Computed values

crystal  system  theory  remark  effective coordination number averaged over Al sites  average Al bond length [Å]  average Bader effective charge of Al [e]  shortest Al–H distance [Å]  average bond vector change in regions remote from the dopants [Å]
slab model of the tetragonal ZrO₂ (101) surface (P42/nmc, free-standing, 6 cation layers)  indexed on a 3.6 × 3.6 × 5.2 Å cell, with 2 H2O taken up on each face, doped with 1 Al for Zr and 1 interstitial H per 45 Å² cell, dopants in the middle layers  r2SCAN+rVV10  not checked against measurements; the doped film is only metastable  4.7  1.868  2.50  2.15  0.12